* SiO₂(101) (α-cristobalite, 4.9 single silanols/nm²), band of the rock of CH3 bonded to C (mixed with the skeletal bend at O bonded to two Al and C; skeletal bend at Al bonded to C and three O; the 5th highest in wavenumber of 5 such; 3 modes per cell) at the reacting site after the step O-SiMe3* + [AlMe2(OiPr)]2 → O-Al2Me3(OiPr)2* + SiMe4 (earlier: SiMe3(NMe2) binds at O-H and loses NMe2 as HNMe2), in-plane cell area of 1.6 nm²: PBEsol (remark: such values missed their lab check in r2SCAN+rVV10; the product may have lower forms; less sure, as it couples to atoms that were held) mean harmonic wavenumber weighted by IR intensity 407 cm⁻¹
* clean aluminum (111) surface, reaction WCl4* → WCl3* + Cl* (further dissociation; following WCl5 → WCl4* + Cl*; the grafted W is bonded to four Al of the surface), A = 1.10 nm² per surface cell: rev-vdW-DF2//r²SCAN+rVV10 (remark: not checked against measurements) reaction energy (ΔE_rxn) 0.54 eV, reaction energy to the product at the most stable site found -0.49 eV
* a bilayer of PtSSe (Se-Pt-S from the bottom) on GaS sliding from AbbA BaC to AbbA CbA stacking, sites lettered from the bottom, anions in capitals, strained to a common lattice: optB86b-vdW (remark: not checked against measurements) cell parameter a 3.608 Å, change in electrostatic potential difference across the slab (vacuum above minus vacuum below) -63.9 mV, switchable 2D polarization (half the absolute change in out-of-plane dipole moment per unit area) 0.283 pC/m
* interstitial-type F defect near the boundary of non-crystalline HfO₂ on non-crystalline In₃GaZn₂O₈, 0.6 Å inside a-HfO₂ from interface 2, Hf coordination number 1 (q = +1) and 2 (q = -1): r2SCAN (remark: one site in one model; includes a wider rearrangement of the stack; involves a charge at which the stack's own anions bond to each other; not converged with the cell's size; the same calculation in HSE06 missed its lab check) effective U for charge state 0 0.01 eV
* reaction MoO2Cl2(g) + 10 SiH2Cl2(g) → MoSi2(s) + 5 SiHCl3(g) + SiCl2(g) + 2 SiO(g) + 5 H2(g) + 5 HCl(g): ωB97M(2) with measured sublimation enthalpies and rev-vdW-DF2's formation energy of the solid (remark: the same calculation in ωB97M-V missed its lab check) ΔH_rxn(298 K) 4.14 eV
* interstitial H in the Si₃N₄/Si(111) interface region, depth of 0.6 Å in amorphous Si₃N₄ from interface 1, 1 N neighbor(s) in charge state +1, 1 Si neighbor(s) in charge state -1: r2SCAN (remark: one site in one model; its rebonding leaves an atom further out short of a bond; the same calculation in HSE06 missed its lab check) effective U for charge state 0 -0.74 eV
* Si(100)-(2×1), with one H on each dimer atom, reaction Si-H* + Ga(NMe2)3 → Si-Ga(NMe2)2* + HNMe2 (ligand exchange on a hydrogen-ended surface), 1.18 nm² cell: HSE06-D3(BJ)//r²SCAN+rVV10 with a ωB97M-V cluster correction (remark: not checked against measurements) reaction barrier with respect to the adsorbed initial state 0.86 eV, E(TS) − E(separated reactants) 0.12 eV, reverse barrier height measured from the adsorbed product state 1.86 eV, overall barrier Eb (biggest climb from any state to a downstream state, up to and including desorption) 0.99 eV
* c-indium sesquioxide, aluminum–aluminum complex (Al_In–Al_In), charge +1, spin 1/2, on the In site with 6 O at a mean 2.18 Å and the In site with 6 O at a mean 2.19 Å, about C1 symmetry, nucleus: In with 6 O at 2.11 to 2.34 Å, 2.34 Å from the atom with the most spin: DD-PBE0 on HSE06 geometries (remark: the isotropic part lacks core polarization) ¹¹⁵In isotropic hyperfine constant -56.9 MHz, axial component of the ¹¹⁵In hyperfine tensor, (A∥ − a_iso)/2 -0.51 MHz
* the reaction Ti(N(CH3)2)2(NH2)(Cp)* → Ti(HN(CH3)2)(N(CH3)2)Cp(NH)* on N/Ti-terminated TiN(100): harmonic transition-state theory on rev-vdW-DF2 (remark: this method missed its lab check on barriers; further bonds break past the saddle) 200 °C forward rate constant, log10(k/s⁻¹) -3.6, 300 °C forward rate constant, log10(k/s⁻¹) -0.8, 400 °C forward rate constant, log10(k/s⁻¹) 1.2, log10(k_−1/s⁻¹), reverse step, T = 300 °C 2.7
* gas-phase conversion of SiF₃I to SiF₂I₂ via protonolysis by HI with release of HF: CCSD(T)//ωB97X-D3(BJ) (remark: the same calculation in ωB97M-V missed its lab check on activation energies; its basis overbinds saddles with such heavy atoms, so the barrier is probably too low) Δ‡H at 298 K (singlet PES, referenced to separated reactants) 186.0 kJ/mol
* amorphous Ta₂O₅ network, reaction Ta-O + HCl → Ta-Cl + H-O of one molecule with one Ta-O bond, for one representative 1.87 Å Ta–O bond, attacked Ta coordinated by 6 O, leaving O by 2 Ta, Ta–O–Ta angle 135°: r²SCAN+rVV10 (remark: a learned potential made the glass; other bonds change too; the molecule splits at another bond first; the attacked bond doesn't fully break) zero-point vibrational energy correction to the reaction energy (isolated molecule and bare glass as reactants) 0.16 eV
* gaseous MnCp(CO)(SMe2), name: carbonyl(cyclopentadienyl)(dimethyl sulfide)manganese: ωB97M-V without VV10//ωB97X-D3(BJ) (remark: not checked against measurements) mean static electronic polarisability 21.6 Å³